When C2Br6Se (P21/m) (at 3 GPa) is calculated with r2SCAN+D3(BJ), the calculated smallest direct gap is 0.990 eV.

We ran GW (G₀W₀@PBE) on KLaO2 (P6_3/mmc, hexagonal) and found that its calculated smallest direct gap is 5.316 eV.

We ran DFT (PBEsol) on InScB2N4 (P3m1, trigonal) and found that its calculated smallest direct gap is 1.099 eV.

We ran DD-r2SCANH on MgSiO3 post-perovskite (Cmcm) and found that its calculated smallest direct gap is 8.911 eV and its median energy of the optical transitions is 17.56 eV. In experiments on MgSiO3 (enstatite, Pbca), the band gap is 8.8 eV (300 K, normal-incidence specular reflectance).